{"compound": "reaction CH3OH* + Cl* → CH3O* + HCl* on the Ru(0001) surface", "method": "harmonic transition-state theory on r2SCAN+rVV10//rev-vdW-DF2", "remark": "the same calculation in rev-vdW-DF2 missed its lab check on barriers; only an estimate, as no saddle converged", "log10 k_fwd (s⁻¹ per site, unit coverages) at 200 °C": -1.5, "log10 k_fwd (s⁻¹ per site, unit coverages) at 300 °C": 1.1, "log10 k_fwd (s⁻¹ per site, unit coverages) at 400 °C": 3.0, "lg(k_rev/s⁻¹) at 300 °C, site-normalised, unit coverages": 11.7}
{"compound": "surface reaction HCOOH_ads → CHOH_ads + O_ads on Mo(110) with 5.3 × 10¹⁴ cm⁻² of preadsorbed Br", "system": "1.12 nm² cell", "method": "harmonic transition-state theory on rev-vdW-DF2", "remark": "this method missed its lab check on clean surfaces' barriers; the layer rearranges into a higher form than its reference, and a lower one may exist; the barrier may be too high, as the path starts above the reactants' lowest state", "lg(k_fwd/s⁻¹) at 200 °C": 9.3, "lg(k_fwd/s⁻¹) at 300 °C": 10.0, "lg(k_fwd/s⁻¹) at 400 °C": 10.5}